First-principles data

As₂Cu₃KO₁₀ (space group C2/m, no. 12) by r2SCAN => shear modulus μ 18.9 GPa, Young's modulus E 50.6 GPa, transverse contraction ratio 0.33, calculated density 4.25 g/cm³, K 47.4 GPa, universal anisotropy index A^U 5.6
Ag₇LaZn₅ (space group Imm2, no. 44) by r2SCAN => worst-axis ρ0λ 16.3 ×10⁻¹⁶ Ω m²
C₈H₇N₃OS (space group P2₁/c, no. 14) by r²SCAN+rVV10 => minimum C–H interatomic distance 1.08 angstrom, minimum C–O interatomic distance 1.23 angstrom, minimum C–N interatomic distance 1.31 angstrom, minimum C–S interatomic distance 1.75 angstrom
YSc2IO8 (space group Cmmm) by r2SCAN => energy above hull (E_hull) 34 meV/atom, cohesive energy 5.54 eV atom⁻¹, calculated density 4.78 g/cm³, formation enthalpy with spin-orbit coupling -2.517 eV atom⁻¹
Bi₂Na₂Rb₃Tl (space group P3m1, no. 156) by r²SCAN shifted to the HSE06 gap + SOC => ordinary index no at 589 nm (E ⊥ c) 2.55, refractive index n in the crystallographic c direction at λ = 589 nm 2.63
Rh₂ScZr₆ (space group C2/m, no. 12) by r2SCAN => enthalpy of formation -0.4 eV atom⁻¹
AuH₂Rb (space group I4/mcm, no. 140) by r2SCAN => CBM effective mass 0.34 m_e
Au₅Ca₄Sr (space group P4/mmm, no. 123) by r2SCAN => enthalpy of formation -0.8 eV atom⁻¹